HSE06 gives an Al–Ta defect pair (Al$_{\mathrm{Zr}}$–Ta$_{\mathrm{Hf}}$) in HfZrO$_4$ (Pc, #7) (polar orthorhombic phase, Hf and Zr in alternate (001) planes, charge -1, spin 1/2, about C1 symmetry, nucleus: O with 2 Zr at 2.03 to 2.17 Å and 1 Hf at 2.11 Å, 3.58 Å from the atom with the most spin) an a$_{iso}$(¹⁷O) of -5.78 MHz, a uniaxial hyperfine constant b of the oxygen-17 nucleus (A∥ = a + 2b) of -0.97 MHz, a ¹⁷O quadrupolar coupling constant C$_Q$ of 1.52 MHz, a η$_{EFG}$ of 0.57, a net unpaired spin inside the atomic Voronoi polyhedron of 0.011 electrons and a spin-up minus spin-down s occupation in the atom's PAW sphere of 0.001 electrons.

PBEsol on HSE06 geometries gives a Zr–N defect pair (Zr$_{\mathrm{Al}}$–N$_{\mathrm{i}}$) in 2H-AlN (charge +1, spin 1/2, about C1 symmetry, nucleus: N with 1 N at 1.34 Å, 1 Al at 1.79 Å and 1 Zr at 2.06 Å, part of the defect and with the most spin) a ¹⁴N Fermi contact hyperfine constant of 13.1 MHz, a ¹⁴N anisotropic hyperfine constant b (A∥ = a + 2b) of 26.0 MHz, a ¹⁴N NQCC of -3.72 MHz and a net unpaired spin inside the atomic Voronoi polyhedron of 0.507 electrons.

rev-vdW-DF2 predicts that the band of the Zr-O stretch of O bonded to Hf and Zr (mixed with the Hf-O stretch of O bonded to Hf and Zr; one mode per cell) at the reacting site after the step Hf-O-H* + ZrCl4 → Hf-O-ZrCl3* + HCl (earlier: HfCl4 binds at O-H and loses Cl as HCl, then H2O replaces the grafted group's Cl with OH, releasing HCl (three times)) on α-cristobalite SiO2(101) with 4.9 single silanols per nm² (1.6 nm² cell) (remark: such values missed their lab check in r2SCAN+rVV10; the product may have lower forms; less sure, as it couples to atoms that were held) has a harmonic wavenumber of 606 cm-1.

r2SCAN molecular dynamics predicts that the recoil ejection of Cu from the surface of clean Cu(111) surface after addition of 13.7 O/nm² (single MD trajectory, 7.974 eV outward normal recoil of Cu (4 Cu-Cu, 2 Cu-O surface bonds, depth 0.93 Å below the top atom), cell area 0.66 nm², 0 K) has a displacement of Cu along the outward surface normal after 10.49 fs of 0.50 angstrom, a displacement of Cu along the outward surface normal after 22.53 fs of 1.04 angstrom, a displacement of Cu along the outward surface normal after 35.57 fs of 1.57 angstrom, a displacement of Cu along the outward surface normal after 47.34 fs of 2.01 angstrom, a displacement of Cu along the outward surface normal after 62.7 fs of 2.55 angstrom and a displacement of Cu along the outward surface normal after 79.8 fs of 3.07 angstrom.

PBE0-D3(BJ)/SMD//B3LYP-D4 with no outer waters and a literature proton hydration energy predicts that the reaction [Pt(CH$_3$N$_5$)(OH)(H$_2$O)$_2$]⁺(aq) ⇌ [Pt(CH$_2$N$_5$)(OH)(H$_2$O)$_2$](aq) + H⁺(aq) (ligand, in any protonation state: 5-aminotetrazolate) (remark: the same calculation in ωB97M-V/SMD missed its lab check; the method's mean absolute error on like measurements is 4.1 log units) has an ionisation constant pKa at 25 °C of 4.7.

rev-vdW-DF2 gives the band of the umbrella of CH3 bonded to Ga (one mode per cell) at the reacting site after the step O-GaMe2* + H2O → O-GaMe(OH)* + CH4 (earlier: GaMe3 binds at O-H and loses Me as CH4) on a-InGaZnO$_4$ with 6.9 surface OH sites per nm² (1.2 nm² per periodic cell) (remark: such values missed their lab check in r2SCAN+rVV10; one small patch, and a learned potential made the glass; the product may have lower forms) a harmonic wavenumber of 1189 cm-1.

RPBE on r2SCAN geometries predicts that Mo-site Ir (Ir$_{\mathrm{Mo}}$) in MoSi$_2$ (I4/mmm, #139) (remark: not checked against measurements; may not be converged with the cell's size) has a defect formation energy of dissolved Ir, chemical potentials fixed by bulk Ir and bulk Mo of 1.19 eV.

PBEsol predicts that randomly distributed V vacancies in V$_3$Si (Pm$\bar{3}$n, #223) (8% V-site defects, equivalent to 6.2 in every 100 lattice sites, spins initialized ferromagnetically) has a density of states at the Fermi level of 1.1 states/(eV atom).